First-principles data

Task: estimate the r2SCAN result for a neutral V-on-Ru antisite in VRuIr6 [P4/mmm] (32-atom cell).
Answer: electronic density of states near the Fermi level (within about 0.4 eV) 0.842 states/eV per atom